Simulation summary

When gaseous Hf(CH3CH2NCH3)3(OSiH3) is calculated with ωB97X-D3(BJ), the net dipole moment is 1.29 D. When gaseous Te(OMe) (name: methoxotellurium) is calculated with ωB97M-V without VV10//ωB97X-D3(BJ), the net dipole moment is 1.24 D. We ran scalar-relativistic r2SCAN on the isolated neutral Zn–Au diatomic system (lowest electronic state found, positive if the Au end is positive) and found that its dipole moment function μ(R) at R = 1.4 Å is -0.17 D, its dipole moment function μ(R) at R = 1.5 Å is -0.22 D, its dipole moment function μ(R) at R = 1.6 Å is -0.28 D, its dipole moment function μ(R) at R = 1.8 Å is -0.45 D, its dipole moment function μ(R) at R = 2 Å is -0.69 D and its dipole moment function μ(R) at R = 2.2 Å is -1.00 D. When the isolated neutral Ag–Bi diatomic system (lowest electronic state found, positive if the Bi end is positive) is calculated with scalar-relativistic r2SCAN, the dipole moment function μ(R) at R = 1.5 Å is 0.13 D, the dipole moment function μ(R) at R = 1.6 Å is -0.26 D, the dipole moment function μ(R) at R = 1.8 Å is -0.86 D, the dipole moment function μ(R) at R = 2 Å is -1.23 D, the dipole moment function μ(R) at R = 2.2 Å is -1.42 D and the dipole moment function μ(R) at R = 2.4 Å is -1.49 D. We ran ωB97M-V without VV10//ωB97X-D3(BJ) on gaseous GaMe3(NMe3) (name: trimethyl(trimethylamine)gallium) and found that its net dipole moment is 4.19 D. We ran PBE0-D3(BJ) on gaseous [Al(OSiMe3)3]2 and found that its permanent electric dipole moment is 1.18 D, its HOMO level is -7.64 eV, its calculated HOMO-LUMO energy gap is 7.20 eV, its zero-point vibrational energy (ZPVE) is 1832.7 kJ/mol, its standard molar entropy at 298 K is 1267 J/(mol K) and its harmonic wavenumber of the strongest infrared band is 873 1/cm. When gaseous Cu(hfac) (name: (hexafluoroacetylacetonato)copper) is calculated with ωB97M-V without VV10//ωB97X-D3(BJ), the net dipole moment is 2.86 D. When gaseous NbH2(SiH3)Cp2 is calculated with ωB97X-D3(BJ), the net dipole moment is 3.93 D.